With PBEsol on r2SCAN geometries, we obtain for Ti on Ir's site in Ir (space group Fm-3m) (remark: not checked against measurements) a heat of solution of Ti from bulk titanium of -2.82 eV.
With DFT-HSE06, we obtain for Mo incorporated on the Zn sublattice in wurtzite ZnO (space group P63mc, no. 186) (remark: less sure for a partly filled d or f shell; the host's gap may be too narrow) a (4+/3+) charge transition level above the VBM of 0.31 eV, a (4+/3+) charge transition level below the CBM of 2.23 eV, a (3+/2+) charge transition level above the VBM of 1.25 eV and a (3+/2+) charge transition level below the CBM of 1.30 eV.
Calculations on gaseous In(NH3) (name: ammineindium) with binary-encounter-Bethe (BEB) theory on Hartree-Fock orbitals with an ωB97M-V threshold (remark: not checked against measurements) yield a maximum total electron-impact ionization cross section of 8.97 Å² and an incident electron energy at maximum ionization cross section of 56 eV.
With r2SCAN-D4//PBE0-D3(BJ), we obtain for the gas-phase reaction InMe2(dmp) → InMe(dmp) + Me (dmp: 3-dimethylaminopropyl) (remark: not checked against measurements) a bond dissociation energy at 298 K (as an enthalpy) of 247.5 kJ/mol.
With r2SCAN+rVV10, we obtain for planar-constrained hexagonal h-AlN with 8.33% of the cations replaced by B (clamped to the wurtzite phase's (0001) plane at +3% biaxial strain, one quasi-random Al44B4N48 cell) (remark: not checked against measurements) a unit-cell parameter a of 3.153 Å and a c-axis lattice parameter of 4.372 Å.
Calculations on the splitting of surface-bound OH into adsorbed hydrogen and oxygen atoms on Al-terminated Al3Ta(110) with r2SCAN+rVV10//rev-vdW-DF2 (remark: not checked against measurements) yield a ΔE_rxn (species adsorbed separately) of 0.00 eV.
With B2GP-PLYP-D3(BJ)//ωB97X-D3(BJ), we obtain for gaseous Rh(hfac)(C2H4) (name: (ethylene)(hexafluoroacetylacetonato)rhodium) an electronic energy difference (triplet minus singlet) of 0.40 eV.
With DFT-r2SCAN, we obtain for the vacancy-F pair (v_{Ge}–F_{O}) in argutite (GeO2) (charge -3) (remark: such values missed their lab check) an O 1s BE(defective) − BE(pristine), initial state only, 2-atom mean for the higher-valued of 2 kinds of site at 2.9 Å from the defect centre of -0.71 eV, an O 1s initial-state CLS (binding-energy scale, perfect-crystal reference) of one atom at a distance of 3.0 Å from the defect centre of -2.84 eV, a Ge 2p initial-state CLS (binding-energy scale, perfect-crystal reference) of one atom at a distance of 3.2 Å from the defect centre of -1.13 eV, an initial-state O 1s ΔBE referenced to the defect-free host (1 atom, distance to defect center 3.5 Å, algebraic minimum over 2 nonequivalent sites at that distance) of -0.73 eV, an O 1s BE(defective) − BE(pristine), initial state only, 2-atom mean for the higher-valued of 2 kinds of site at 3.5 Å from the defect centre of -0.58 eV and a Ge 2p initial-state CLS (binding-energy scale, perfect-crystal reference) of one atom at a distance of 3.5 Å from the defect centre of -1.63 eV.
Calculations on a fully strained (unrelaxed in-plane) epitaxial Os layer on Cu(100) (1 monolayer) with r2SCAN+rVV10 yield a workfunction of 5.75 eV, a shortest bond from the contact layer to a substrate Cu atom of 2.66 Å, a mean Bader charge per first-layer atom of -0.13 e, an abs(μ_spin) per atom (Hirshfeld, top layer) of 0.00 μ_B and a surface-layer d-band centre with respect to the Fermi level of -1.89 eV.
With r2SCAN on HSE06 geometries, we obtain for Ti on Hf's site next to a vacancy of O in monoclinic HfO2 (space group P21/c) (charge -2, spin 1, on the O site with 4 Hf at a mean 2.20 Å, about C1 symmetry, nucleus: Hf with 6 O at 2.03 to 2.26 Å, 3.41 Å from the atom with the most spin) (remark: hardly checked against measurements for such a metal; the isotropic part lacks core polarization) an isotropic component of the ¹⁷⁷Hf hyperfine tensor of -8.31 MHz and a ¹⁷⁷Hf anisotropic hyperfine parameter b (A∥ = a + 2b) of -0.22 MHz.
With r2SCAN+rVV10, we obtain for a single W adatom on Mo(110) with Co in a quarter of its top layer (remark: this method missed its lab check on metal adatoms; the added element's arrangement is assumed) an adatom binding energy relative to the free atom (negative = bound) of -6.603 eV.
Calculations on the reaction Ru(tmm)(CO)3 → Ru(tmm)(CO)2* + CO* (Ru(tmm)(CO)3 = tricarbonyl(trimethylenemethane)ruthenium) at a full inhibitor layer of butylamine (bound by BuNH2 → C4H10N* + ½ H2; 2.5 per nm²), less one molecule per cell, on clean (0001) facet of Ru (1.57 nm² cell) with optB88-vdW//r2SCAN+rVV10 (remark: not checked against measurements) yield an apparent activation energy relative to the separated reactants of -3.18 eV, a barrier height measured from the adsorbed state of 0.07 eV, a ΔETS, inhibited minus uninhibited surface, each at its best site of -0.03 eV and an energy of the adsorbed products relative to the separated reactants of -3.45 eV.